DFT results

Within r2SCAN+rVV10//rev-vdW-DF2, solid Cr(C8H10O2)(CO)3 (C8H10O2 has SMILES COc1cccc(OC)c1) (molecular crystal, space group Pnma, 8 formula units per primitive cell) (remark: the same calculation in rev-vdW-DF2 missed its lab check on differences between like compounds; melting and decomposition are ignored; the volume may be wrong, to judge by measurements) is found to have a log₁₀(P_sat/Pa) at 25 °C of -5.6, a log₁₀(P_sat/Pa) at 100 °C of -1.1, a log₁₀(P_sat/Pa) at 150 °C of 1.0, a log₁₀(P_sat/Pa) at 200 °C of 2.7 and a sublimation temperature at 1 Torr vapor pressure of 455 K. solid Mn(C7H11)(PMe3)(CO)2 (C7H11 has SMILES C=C(C)[CH-]C(=C)C) (molecular crystal, space group Pnma, 4 formula units per primitive cell) was studied in r2SCAN+rVV10//rev-vdW-DF2 (remark: the same calculation in rev-vdW-DF2 missed its lab check on differences between like compounds; melting and decomposition are ignored; a very soft mode may overstate the entropy and pressure), where its log₁₀(P_sat/Pa) at 25 °C equals -2.7, its log₁₀(P_sat/Pa) at 50 °C equals -1.2, its log₁₀(P_sat/Pa) at 100 °C equals 1.2, its log₁₀(P_sat/Pa) at 150 °C equals 3.1 and its sublimation temperature at 1 Torr vapor pressure equals 396 K. Within r2SCAN-D4//rev-vdW-DF2, solid Y(thd)3(bipy) (molecular crystal, space group P-1, 2 formula units per primitive cell, hypothetical packing copied from the Dy analogue) (remark: the same calculation in rev-vdW-DF2 missed its lab check on differences between like compounds; melting and decomposition are ignored; this method overstates metal-organics' vapor pressures, on average over tenfold) is found to have a log₁₀(P_sat/Pa) at 25 °C of -8.1, a log₁₀(P_sat/Pa) at 175 °C of 2.2, a log₁₀(P_sat/Pa) at 225 °C of 4.3, a log₁₀(P_sat/Pa) at 275 °C of 5.9 and a sublimation temperature at 1 Torr vapor pressure of 446 K. Within PBE0-D4//rev-vdW-DF2, solid-phase FeRu2(CO)12 (molecular crystal, space group Aea2, 4 formula units per primitive cell) (remark: the same calculation in rev-vdW-DF2 missed its lab check on differences between like compounds; melting and decomposition are ignored; this method overstates metal-organics' vapor pressures, on average over tenfold; a very soft mode may overstate the entropy and pressure) is found to have a log₁₀(P_sat/Pa) at 0 °C of 0.4, a log₁₀(P_sat/Pa) at 25 °C of 1.9, a log₁₀(P_sat/Pa) at 50 °C of 3.2, a log₁₀(P_sat/Pa) at 100 °C of 5.3 and a sublimation temperature at 1 Torr vapor pressure of 302 K. solid Ga(C7H14NOS)3 (C7H14NOS has SMILES CC(C)N(C(=O)[S-])C(C)C) (molecular crystal, space group P-1, 2 formula units per primitive cell, hypothetical packing copied from the In analogue) was studied in r2SCAN+rVV10//rev-vdW-DF2 (remark: the same calculation in rev-vdW-DF2 missed its lab check on differences between like compounds; melting and decomposition are ignored; the molecule's bonding changes as it leaves the crystal), where its log₁₀(P_sat/Pa) at 25 °C equals -9.7, its log₁₀(P_sat/Pa) at 175 °C equals 0.3, its log₁₀(P_sat/Pa) at 225 °C equals 2.3, its log₁₀(P_sat/Pa) at 275 °C equals 4.0 and its sublimation temperature at 1 Torr vapor pressure equals 492 K. Within r2SCAN-D4//rev-vdW-DF2, solid MgNb2(C2H6O)2(OEt)12 (C2H6O has SMILES CCO) (molecular crystal, space group P-1, 1 formula unit per primitive cell, an ordered model of a disordered crystal) (remark: the same calculation in rev-vdW-DF2 missed its lab check on differences between like compounds; melting and decomposition are ignored; this method overstates metal-organics' vapor pressures, on average over tenfold) is found to have a log₁₀(P_sat/Pa) at 25 °C of -3.0, a log₁₀(P_sat/Pa) at 125 °C of 3.4, a log₁₀(P_sat/Pa) at 175 °C of 5.5, a log₁₀(P_sat/Pa) at 225 °C of 7.2 and a sublimation temperature at 1 Torr vapor pressure of 372 K. Within r2SCAN+rVV10//rev-vdW-DF2, solid Al2(C8H15N2)2(Et)4 (C8H15N2 has SMILES CCC(C)N=C1CCC[N-]1) (molecular crystal, space group P21/c, 2 formula units per primitive cell) (remark: the same calculation in rev-vdW-DF2 missed its lab check on differences between like compounds; melting and decomposition are ignored) is found to have a log₁₀(P_sat/Pa) at 25 °C of -5.6, a log₁₀(P_sat/Pa) at 100 °C of -0.7, a log₁₀(P_sat/Pa) at 150 °C of 1.6, a log₁₀(P_sat/Pa) at 200 °C of 3.4 and a sublimation temperature at 1 Torr vapor pressure of 436 K. solid C9H18N3O6Sb (SMILES CN(C)C(=O)[O][Sb]([O]C(=O)N(C)C)[O]C(=O)N(C)C) (molecular crystal, space group P21/c, 4 formula units per primitive cell) was studied in r2SCAN+rVV10//rev-vdW-DF2 (remark: the same calculation in rev-vdW-DF2 missed its lab check on differences between like compounds; melting and decomposition are ignored), where its log₁₀(P_sat/Pa) at 25 °C equals -8.1, its log₁₀(P_sat/Pa) at 125 °C equals -1.4, its log₁₀(P_sat/Pa) at 175 °C equals 0.8, its log₁₀(P_sat/Pa) at 225 °C equals 2.6 and its sublimation temperature at 1 Torr vapor pressure equals 485 K.